Computed values

trigonal BiInO6Ru (space group P-31c); r2SCAN; nearest-neighbour Ru–O distance 1.94 Å; nearest-neighbour In–O distance 2.14 Å; nearest-neighbour Bi–O distance 2.29 Å
tetragonal Au2BaS2 (space group I4_1/amd); r2SCAN+rVV10; nearest-neighbour Au–S distance 2.31 Å; nearest-neighbour Ba–S distance 3.14 Å
trigonal LaO6TiU (space group P-31c); r2SCAN+U; nearest-neighbour Ti–O distance 1.98 Å; nearest-neighbour U–O distance 2.15 Å; nearest-neighbour La–O distance 2.47 Å
triclinic C12H11NO3 (space group P-1); r2SCAN+rVV10; nearest-neighbour H–O distance 1.00 Å; nearest-neighbour C–H distance 1.08 Å; nearest-neighbour C–O distance 1.23 Å; C–C nearest-neighbor distance 1.38 Å; nearest-neighbour C–N distance 1.38 Å
tetragonal Ba3Lu2O5Te (space group P4/mmm); r2SCAN; nearest-neighbour Lu–O distance 2.07 Å; nearest-neighbour Ba–O distance 2.72 Å; nearest-neighbour Ba–Te distance 3.64 Å
monoclinic Ag2Pt3 (space group Cm); r2SCAN; Ag–Ag nearest-neighbor distance 2.78 Å; Pt–Pt nearest-neighbor distance 2.78 Å
monoclinic Ba3Ga4Mg7 (space group C2/m); r2SCAN; nearest-neighbour Mg–Ga distance 2.83 Å; nearest-neighbour Ba–Ga distance 3.43 Å
orthorhombic C12H16Cu2N8 (space group Fdd2); r2SCAN+rVV10; nearest-neighbour C–H distance 1.08 Å; nearest-neighbour C–N distance 1.17 Å; nearest-neighbour Cu–C distance 1.83 Å
monoclinic Sr3Co2CmO8 (space group Cm); r2SCAN+U; nearest-neighbour Co–O distance 1.90 Å; shortest Cm–O bond length 2.37 Å; nearest-neighbour Sr–O distance 2.43 Å
orthorhombic Mg2PbRb4Sn (space group Amm2); r2SCAN; nearest-neighbour Mg–Sn distance 2.79 Å; nearest-neighbour Mg–Pb distance 2.83 Å; Rb–Rb nearest-neighbor distance 3.91 Å; nearest-neighbour Rb–Sn distance 3.95 Å
orthorhombic MnSn3Te4 (space group Cmmm); r2SCAN+rVV10; nearest-neighbour Mn–Te distance 2.96 Å; nearest-neighbour Sn–Te distance 3.10 Å
trigonal CaCdCl6Sn (space group P-31c); r2SCAN+rVV10; nearest-neighbour Cd–Cl distance 2.63 Å; nearest-neighbour Ca–Cl distance 2.72 Å; nearest-neighbour Sn–Cl distance 2.84 Å
rhombohedral BCa2ClN2 (space group R-3m); r2SCAN; nearest-neighbour B–N distance 1.34 Å; nearest-neighbour Ca–N distance 2.35 Å; nearest-neighbour Ca–Cl distance 3.00 Å
orthorhombic C3HgN3O3Rb (space group Pnma); r2SCAN; nearest-neighbour C–O distance 1.18 Å; nearest-neighbour C–N distance 1.20 Å; nearest-neighbour Hg–N distance 2.10 Å; nearest-neighbour Rb–O distance 2.90 Å
tetragonal AgAlAuPd (space group P4mm); r2SCAN; nearest-neighbour Pd–Al distance 2.54 Å; nearest-neighbour Au–Al distance 2.70 Å; nearest-neighbour Pd–Ag distance 2.88 Å
tetragonal CaGa2Mg (space group P4/mmm); r2SCAN; nearest-neighbour Mg–Ga distance 2.86 Å; nearest-neighbour Ca–Ga distance 3.19 Å
monoclinic CaMn3O13P3 (space group P2_1/m); r2SCAN+U; nearest-neighbour P–O distance 1.50 Å; nearest-neighbour Mn–O distance 1.89 Å; nearest-neighbour Ca–O distance 2.29 Å
monoclinic AlLi4O6Rh (space group C2); r2SCAN; nearest-neighbour Al–O distance 1.91 Å; nearest-neighbour Rh–O distance 1.95 Å; nearest-neighbour Li–O distance 2.02 Å
monoclinic CsO12P4Y (space group P2_1/c); r2SCAN; nearest-neighbour P–O distance 1.48 Å; nearest-neighbour Y–O distance 2.30 Å; nearest-neighbour Cs–O distance 3.08 Å
triclinic Co7FeNi4 (space group P-1); r2SCAN; nearest-neighbour Co–Ni distance 2.39 Å; Co–Co nearest-neighbor distance 2.41 Å; nearest-neighbour Fe–Co distance 2.41 Å; nearest-neighbour Fe–Ni distance 2.41 Å
Pd4Pt (space group R-3m); r2SCAN; Pd–Pd nearest-neighbor distance 2.76 Å; Pt–Pt nearest-neighbor distance 2.76 Å
tetragonal CaCoLaY2 (space group P4/mmm); r2SCAN; nearest-neighbour La–Co distance 2.65 Å; nearest-neighbour Y–Co distance 2.74 Å; nearest-neighbour Ca–Y distance 3.81 Å
monoclinic Co3FeSe4 (space group Cm); r2SCAN; nearest-neighbour Co–Se distance 2.37 Å; nearest-neighbour Fe–Se distance 2.40 Å
Y2PSe (space group Pmmn); r2SCAN; nearest-neighbour Y–P distance 2.74 Å; nearest-neighbour Y–Se distance 2.86 Å
LiRaFeF6 (space group P312); r2SCAN+U; nearest-neighbour Fe–F distance 1.94 Å; nearest-neighbour Li–F distance 2.03 Å; nearest-neighbour Ra–F distance 2.69 Å
rhombohedral La2SnTe (space group R-3m); r2SCAN+rVV10; nearest-neighbour La–Sn distance 3.22 Å; nearest-neighbour La–Te distance 3.32 Å
Na4MoO5 (space group I4); r2SCAN; nearest-neighbour Mo–O distance 1.79 Å; nearest-neighbour Na–O distance 2.27 Å
monoclinic As4HfNi3PdTi2 (space group Pm); r2SCAN; nearest-neighbour Ni–As distance 2.30 Å; nearest-neighbour Pd–As distance 2.48 Å; nearest-neighbour Ti–As distance 2.50 Å; nearest-neighbour Hf–As distance 2.67 Å
triclinic Se7Sr5 (space group P-1); r2SCAN+rVV10; Se–Se nearest-neighbor distance 2.41 Å; nearest-neighbour Sr–Se distance 3.01 Å
monoclinic Al4Ga2La3 (space group C2/m); r2SCAN; nearest-neighbour Ga–Al distance 2.52 Å; nearest-neighbour La–Al distance 3.36 Å
orthorhombic RhV (space group Cmmm); r2SCAN; V–V nearest-neighbor distance 2.36 Å; nearest-neighbour V–Rh distance 2.63 Å
monoclinic O12Tl2W3Zr (space group C2); r2SCAN; nearest-neighbour W–O distance 1.77 Å; nearest-neighbour Zr–O distance 2.05 Å; nearest-neighbour Tl–O distance 2.66 Å